Sb2Te2Se/ZrNBr vdW heterojunction
functional: r²SCAN+rVV10 with HSE06 band edges
remark: this method failed a lab check: barrier for holes
VBO (ZrNBr relative to Sb2Te2Se): -1.794 eV

W0.5Mo0.5S2/GeSe vdW heterojunction
functional: r²SCAN+rVV10 with HSE06 band edges
remark: this method failed a lab check: barrier for holes
VBO (GeSe relative to W0.5Mo0.5S2): 1.002 eV